Q: What does DFT (LDA) give for the (11-20) surface plane of Co2Ni7 (P-31m) (slab thickness = 6.4 Å)?
A: The electronic density of states near the Fermi level (within about 0.2 eV) is 1.456 states/eV per atom, the spin polarisation of the electronic states near the Fermi level is -76.67 % and the maximum local spin moment is 1.710 μB.

Q: What does DFT-PBEsol give for HfTiSi4 (F222)?
A: The electronic density of states near the Fermi level (within about 0.2 eV) is 0.345 states/eV per atom, the G_Hill is 111.2 GPa, the Hill Young's modulus EH is 267.4 GPa, the Voigt-Reuss-Hill Poisson ratio ν_VRH is 0.203, the speed of sound (longitudinal, polycrystalline) is 6.867 km s⁻¹ and the S-wave velocity of the polycrystalline material is 4.194 km s⁻¹.

Task: estimate the r2SCAN+SOC result for the (100) surface plane of ZrInTe (I4/mmm) (slab thickness = 4.0 Å).
Answer: electronic density of states near the Fermi level (within about 0.2 eV) 1.062 states/eV per atom

Task: estimate the DFT-HSE06 result for Mg2ZrTi (P4mm).
Answer: electronic density of states near the Fermi level (within about 0.2 eV) 0.422 states/eV per atom and average Fermi velocity 4.527 10⁵ m/s

Q: What does DFT-PBEsol give for the (100) surface plane of Sc2MoSi2 (P4/mbm) (slab thickness = 6.7 Å)?
A: The electronic density of states near the Fermi level (within about 0.2 eV) is 1.033 states/eV per atom.

Task: estimate the WC result for the (100) surface plane of ZrCoGe (P4/nmm) (slab thickness = 3.8 Å).
Answer: electronic density of states near the Fermi level (within about 0.2 eV) 0.848 states/eV per atom

Q: What does DFT-r2SCAN give for the (110) surface plane of YHfIr2 (P4/mmm) (slab thickness = 6.8 Å)?
A: The electronic density of states near the Fermi level (within about 0.2 eV) is 0.523 states/eV per atom.

Q: What does DFT-r2SCAN give for the (10-10) surface plane of ordered Sn0.5Ge0.25Si0.25 (P-3m1) (7.3 Å layer with hydrogen surface passivation)?
A: The electronic density of states near the Fermi level (within about 0.2 eV) is 0.042 states/eV per atom and the surface energy γ relative to the bulk crystal and gas-phase H2 is 0.141 J m-2.

Task: estimate the DFT (LDA) result for ZrAlMoN3 (I4mm).
Answer: electronic density of states near the Fermi level (within about 0.2 eV) 0.438 states/eV per atom

Task: estimate the DFT-r2SCAN result for a (100) surface slab of CaZn2Al2 (thickness ≈ 8 Å) (remark: doubtful).
Answer: electronic density of states near the Fermi level (within about 0.2 eV) 0.417 states/eV per atom

Q: What does v2-sregTM give for the (010) surface plane of SrCaAg3 (Cmcm) (slab thickness = 13.9 Å)?
A: The electronic density of states near the Fermi level (within about 0.2 eV) is 0.550 states/eV per atom.

Q: What does DFT-HSE06 give for the (110) surface plane of Mg4GaSn5 (P4/mmm) (slab thickness = 7.1 Å)?
A: The electronic density of states near the Fermi level (within about 0.2 eV) is 0.408 states/eV per atom.

Q: What does DFT-r2SCAN give for the (010) surface plane of Cs4PtO4 (C2/m) (slab thickness = 13.2 Å)?
A: The electronic density of states near the Fermi level (within about 0.2 eV) is 1.148 states/eV per atom.

Q: What does r2SCAN+SOC give for Ti3Rh2Pt2 (C2/m)?
A: The electronic density of states near the Fermi level (within about 0.2 eV) is 0.698 states/eV per atom.

Q: What does DFT-HSE06 give for a (010) surface slab of VMo2 (parent-cubic {110} orientation, with a thickness of about 11 Å)?
A: The electronic density of states near the Fermi level (within about 0.2 eV) is 0.611 states/eV per atom.

Task: estimate the DFT-PBEsol result for MnFe5Ni4 (P4mm).
Answer: electronic density of states near the Fermi level (within about 0.2 eV) 0.914 states/eV per atom, spin polarisation of the electronic states near the Fermi level 14.75 %, G_Hill 86.10 GPa, Hill Young's modulus EH 226.5 GPa, C11 406.0 GPa and C12 40.82 GPa